Computed values

Hf(MeCp)2(NH3) adsorbed on Hf/N-terminated HfN(100) was studied in rev-vdW-DF2 (remark: some starts fell apart, so it may be short-lived), where its shortest interfacial Hf–N bond, adsorbate Hf to surface N equals 2.39 Å, its shortest bond from adsorbate Hf to surface Hf equals 3.14 Å, its shortest interfacial C–Hf bond, adsorbate C to surface Hf equals 2.33 Å, its shortest interfacial H–Hf bond, adsorbate H to surface Hf equals 2.34 Å, its longest Hf-C bond length in the adsorbate equals 2.58 Å and its longest C-C bond length in the adsorbate equals 1.52 Å.
Hf(NMe2)4 adsorbed on GaN(10-10), with one NH2 on each top Ga and one H on each top N (intact molecule, surface coverage 1.01 nm^-2) was studied in r2SCAN+rVV10, where its closest bonding distance of adsorbate Hf to surface N equals 2.54 Å, its shortest H···N hydrogen-bond distance (surface N-H donor) equals 2.13 Å, its largest Hf-N bond length change upon adsorption equals 0.050 Å and its largest C-H bond length change upon adsorption equals 0.010 Å.